Formula; Case; Functional; Remark; Shortest bond length Hf-O [Å]; Longest bond length Hf-O [Å]; Shortest bond length Hf-Cl (to the adsorbate) [Å]; Longest bond length Hf-Cl (to the adsorbate) [Å]
pristine (001) facet of m-HfO2; "surface Hf atom (bonded to 5 O, and to 2 Cl of the adsorbate; 0.7 Å below the adsorbate-free surface's top heavy atom) beside reacted TiCl4 (split into Cl3Ti (on Hf and O) and Cl (on Hf)), 0.95 nm⁻² coverage"; r2SCAN+rVV10; "the surface is metastable, as it has a lower form; other products may be lower"; 1.95; 2.34; 2.53; 2.80